DFT results

Pt4S3SeTe4 (No. 156) | LDA (remark: doubtful) | DOS within ~0.4 eV of EF 0.534 states/eV per atom
Sn6Ru5Fe (No. 12) | BEEF-vdW | DOS within ~0.4 eV of EF 0.838 states/eV per atom | spin polarization near EF -23.48 % | largest on-site spin moment 2.680 μB
WZr4Ge3 (No. 140) | r²SCAN | DOS within ~0.4 eV of EF 0.528 states/eV per atom
RhHfP (No. 62) | LDA | DOS within ~0.4 eV of EF 0.229 states/eV per atom
Sn2AuCo3 (No. 164), spin-unpolarized | mTASK | DOS within ~0.4 eV of EF 0.843 states/eV per atom
Al6OsReU4 (No. 164), +4.5% uniaxial strain parallel to [0001] | MS-B86bl | DOS within ~0.4 eV of EF 1.447 states/eV per atom | spin polarization near EF 47.75 % | largest on-site spin moment 2.079 μB
SRO327 (No. 139), +1% isotropic strain within the (110) plane | r²SCAN | DOS within ~0.4 eV of EF 0.265 states/eV per atom | spin polarization near EF -82.71 % | largest on-site spin moment 1.254 μB | energy relative to the unstrained structure 2.237 meV/atom | average in-plane stress (tensile positive) 2.580 GPa
cobalt(III) oxyfluoride (No. 92), parallel spins | GGA-PBEsol | DOS within ~0.4 eV of EF 0.741 states/eV per atom | spin polarization near EF -27.65 % | largest on-site spin moment 1.591 μB